Computed values

At the r2SCAN with HSE06 band edges level, a vacancy on the O sublattice in Ca2Ti3O8 in C2/m (4i Wyckoff site with reduced coordinates (0.4, 0, 0.55)) (remark: further charges may be stable) shows an unpaired-electron count n_unp at a net charge of +2 of 0.00 and an unpaired-electron count n_unp at a net charge of +1 of 1.
At the r2SCAN+rVV10 with HSE06 band edges level, an As antisite on the In site in InAsS4 in I-4 (in the growth limit that most favours this defect) shows an energy of formation for net charge +2 with the electron chemical potential at the VBM of -0.89 eV, an energy of formation for net charge +1 with the electron chemical potential at the VBM of -0.10 eV, an energy of formation for net charge 0 with the electron chemical potential at the VBM of 0.75 eV, an energy of formation for net charge -1 with the electron chemical potential at the VBM of 3.14 eV and an energy of formation for net charge -2 with the electron chemical potential at the VBM of 5.65 eV.
According to r2SCAN+rVV10 with HSE06 band edges, substitutional F on the Te site in AgZnGaTe3 in Cm (2a position (0.5, 0, 0.73), optimal growth conditions for forming this defect) has an energy of formation for net charge +1 with the electron chemical potential at the VBM of 1.42 eV, an energy of formation for net charge 0 with the electron chemical potential at the VBM of 2.23 eV and an energy of formation for net charge -1 with the electron chemical potential at the VBM of 2.36 eV.
According to HSE06, N on P's site next to a vacancy of P in zinc-blende GaP in F-43m (remark: N_P–v_P can rearrange into a lower defect) has a magnetic moment (q = +3) of 0 μ_B, a magnetic moment (q = +1) of 0 μ_B and a magnetic moment (q = -1) of 0 μ_B.
According to r2SCAN with HSE06 band edges, substitutional Mg on the Al site in hexagonal Al4SiC4 (Wyckoff position 2b at (1/3, 2/3, 0.3), growth conditions that minimize the defect formation energy) (remark: further charges may be stable) has a midgap formation energy of 0.20 eV.
According to HSE06, a Cu interstitial in anatase titanium dioxide (remark: further charges may be stable) has a transition level ε(3+/2+) measured from the VBM of 1.19 eV, a transition level ε(3+/2+) measured down from the CBM of 2.47 eV, a transition level ε(2+/1+) measured from the VBM of 3.08 eV and a transition level ε(2+/1+) measured down from the CBM of 0.59 eV.
At the r2SCAN level, a neutral vacancy on the Bi sublattice in LuBiO4 in C2/c (Bi-rich chemical potentials) shows a defect formation enthalpy ΔH_f of 6.45 eV.
At the HSE06 level, a (1 1 0)-oriented surface of CuInSeS in I212121 (top layer S, then CuIn, from the bulk band edges) shows an EA of 4.70 eV.
According to r2SCAN, a (0 1 0)-oriented surface of AgSbSO2F6 in P21/c (top layer O (out of SO), then F, O, S (out of SO), 2 F, Ag (out of AgSb), Sb (out of AgSb), 2 F, O (out of SO), F, F, F, O, S (out of SO) and 2 F) has an outward shift δz of outer O atoms with respect to mid-slab of 0.76 Å.
At the HSE06 level, substitutional Cl on the O site in BaMo4O8(PO4)2 in I-42m (8i Wyckoff site with reduced coordinates (0.14, 0.14, 0.22)) (remark: further charges may be stable) shows a transition level ε(1+/0) measured from the VBM of 1.00 eV, a transition level ε(1+/0) measured down from the CBM of 2.22 eV, a transition level ε(0/1−) measured from the VBM of 2.11 eV and a transition level ε(0/1−) measured down from the CBM of 1.11 eV.
At the r2SCAN with HSE06 band edges level, substitutional La on the Sr site in KSrCoH6 in F-43m (atomic chemical potentials pinned by the products of host decomposition) (remark: further charges may be stable) shows an energy of formation for net charge +1 with the electron chemical potential at the VBM of -3.07 eV.
At the HSE06 level, Zn on Te's site in Zn3BeTe4 in I-42m shows a transition level ε(1−/2−) measured from the VBM of 1.89 eV and a transition level ε(1−/2−) measured down from the CBM of 0.90 eV.